First-principles data

Within HSE, Zn at the Ru position (ZnRu) in RuB [P-6m2, No. 187] (12.5% Zn) is found to have a mean density of states in a window of roughly ±0.4 eV centred on E_F of 0.171 states/eV per atom. Within optB86b-vdW, Sn12AuPd6 [R-3, No. 148] (remark: doubtful) is found to have a mean density of states in a window of roughly ±0.4 eV centred on E_F of 0.482 states/eV per atom. Cr3CAs [Cmcm, No. 63] was studied in OFR2 (remark: not the ground state), where its mean density of states in a window of roughly ±0.4 eV centred on E_F equals 0.892 states/eV per atom, its spin polarization near E_F equals 2.83 % and its highest spin moment of any atom equals 1.193 μ_B. Within HSE, Lu substituting for Sc (next to 8 Sc and 4 Zr) in MgSc4Zr [P4/mmm] (1 in 16) is found to have a mean density of states in a window of roughly ±0.4 eV centred on E_F of 1.033 states/eV per atom. Within GGA-PBEsol, Fe substituting for Ni (next to 11 Ni and 1 Ta) in TaNi8 [I4/mmm] (1 in 24) is found to have a mean density of states in a window of roughly ±0.4 eV centred on E_F of 1.137 states/eV per atom, a spin polarization near E_F of -22.40 %, a M_tot per cell of 6.633 μ_B and a highest spin moment of any atom of 2.597 μ_B. Within WC, Ta at the Ti position (TaTi) in NiTiGe [P4/nmm, No. 129] (1 in 8) is found to have a mean density of states in a window of roughly ±0.4 eV centred on E_F of 0.590 states/eV per atom. Within HSEsol, N at the O position (NO) (site 3 of 3) in Ba6O5F [C2/m, No. 12] (1 in 15) is found to have a mean density of states in a window of roughly ±0.4 eV centred on E_F of 0.138 states/eV per atom. Within r²SCAN, Au at the Cu position (AuCu) in Cu2AgCo9 [C2/m, No. 12] (1 in 8) is found to have a mean density of states in a window of roughly ±0.4 eV centred on E_F of 0.807 states/eV per atom, a spin polarization near E_F of -67.40 %, a M_tot per cell of 68.75 μ_B and a highest spin moment of any atom of 2.028 μ_B. Bi substituting for Nb in PbNbF6 [Fm-3m] (1 in 4) was studied in GGA-PBEsol, where its mean density of states in a window of roughly ±0.4 eV centred on E_F equals 0.758 states/eV per atom. Within HSE, a neutral Zn vacancy (site 1 of 2) in TaPd5Zn4 [P4/mmm] (40-atom cell) is found to have a mean density of states in a window of roughly ±0.4 eV centred on E_F of 0.277 states/eV per atom. The neutral La vacancy (VLa) in SnNi2La2 [P4/mbm, No. 127] (30-atom cell) was studied in MS-B86bl, where its mean density of states in a window of roughly ±0.4 eV centred on E_F equals 0.723 states/eV per atom. Within SOGGA, MnCaAsH [P4/nmm, No. 129] is found to have a mean density of states in a window of roughly ±0.4 eV centred on E_F of 0.639 states/eV per atom, a spin polarization near E_F of -3.37 % and a highest spin moment of any atom of 3.245 μ_B. Within BEEF-vdW, Li at the Zn position (LiZn) in Zn2Au3Sr [P6/mmm, No. 191] (25% Li) (remark: doubtful) is found to have a mean density of states in a window of roughly ±0.4 eV centred on E_F of 0.366 states/eV per atom. InPd [P6/mmm, No. 191] was studied in r²SCAN, where its mean density of states in a window of roughly ±0.4 eV centred on E_F equals 0.384 states/eV per atom. Hf substituting for V (site 1 of 2) in Ta3NbV2C6 [P4mm] (1 in 8) was studied in r²SCAN, where its mean density of states in a window of roughly ±0.4 eV centred on E_F equals 0.383 states/eV per atom. A neutral Ga vacancy (site 2 of 5) in Sc3ZrGa12 [P4/mmm] (32-atom cell) was studied in HSE (remark: doubtful), where its mean density of states in a window of roughly ±0.4 eV centred on E_F equals 0.289 states/eV per atom.